DFT results

| Formula | Symmetry | Case | Functional | Result |
|---|---|---|---|---|
| diamond (carbon) | - | Ni on a lattice site | DD-RSH-CAM | nearest-neighbour Ni–C distance, charge state -1 1.76 Å; Ni off-site displacement, q = -1 0.01 Å; nearest-neighbour Ni–C distance, charge state -2 1.76 Å; Ni off-site displacement, q = -2 0.11 Å |
| 3C-SiC | F-43m | Ni on C's site | DD-RSH-CAM | nearest-neighbour Ni–C distance, charge state +2 2.12 Å; Ni off-site displacement, q = +2 1.38 Å; nearest-neighbour Ni–Si distance, charge state +1 2.10 Å; Ni off-site displacement, q = +1 0.27 Å; nearest-neighbour Ni–Si distance, charge state 0 2.07 Å; Ni off-site displacement, q = 0 0.34 Å |